Computed values

With GGA-PBEsol, we obtain for N2OTaY (space group C2/m) a formation enthalpy of -1.99 eV/atom.
With DD-RSH-CAM, we obtain for C6H10Cl4N4Pd (space group P-1) (under an applied pressure of 1.5 GPa) a computed bandgap energy of 5.80 eV.